Sn3S5Te (P31m) / PET-MAD-S 1.6+D3(BJ) (machine-learned potential) / softest optical mode frequency at q = 0 (negative if unstable): 65.19 cm-1
nickel monoxide (Fm-3m) / DFT (LDA) (remark: not the ground state) / density of states within about 0.2 eV of the Fermi energy: 0.895 states/eV per atom / ⟨v_F⟩: 4.254 10⁵ m/s / maximum local spin moment: 0.000 μB [measured: ordered moment 2 μB (rock salt, for Ni)]
ε-iron, strained +3.6% in shear between [11-20] and [1-100] / GW (G0W0 from PBEsol) / computed band gap: 0.00 eV [measured: unstrained Fe (phase not stated): band gap 0 eV (a metal, no gap)]
Co3Ni4 (R3) / PET-OMat-S (machine-learned potential) / compression modulus: 178 GPa
BaRhO₆I (P312) / TASK / hole effective mass (harmonic mean over directions): 4.503 m_0
Mg₃ZnN₂O (P4/mmm) / CHGNet 0.3.0 (machine-learned potential) / G_VRH: 33.82 GPa / Young's modulus E in the Hill approximation: 90.85 GPa / single-crystal elastic constant C11: 174.8 GPa / single-crystal elastic constant C12: 47.41 GPa / single-crystal elastic constant C13: 63.23 GPa / single-crystal elastic constant C33: 173.3 GPa
Ni2Cu2InBi (P-6m2) / DFT-HSE06 / E_form: 0.01 eV per atom
A15 Cr₃Pt, (111) in-plane biaxial strain of +2.25% / DFT-PBEsol / density of states within about 0.2 eV of the Fermi energy: 1.478 states/eV per atom / strain energy per atom: 10.77 meV/atom / avg. in-plane stress (+ = tension): 6.143 GPa
TiFeNi₂ (I4/mmm) / PET-OMat-S (machine-learned potential) (remark: without LO-TO splitting) / highest-frequency Γ mode without LO–TO splitting: 268 cm-1
La4AgS7 (C2/m), -1.2% biaxial strain in the (010) plane / DFT-r2SCAN (remark: doubtful: a missing or small moment may come from starting with too little spin, or none) / computed band gap: 0.00 eV
La5InSe4 (I4/m) / DFT-r2SCAN / lattice parameter a: 9.835 Å / lattice constant c: 6.195 Å / theoretical density: 6.236 g/cc / nearest-neighbor distance averaged over all atoms: 3.076 Å
1:2 ordered perovskite barium magnesium tantalate, at 9 GPa / DFT-PBEsol / effective mass of electrons: 0.63 m_0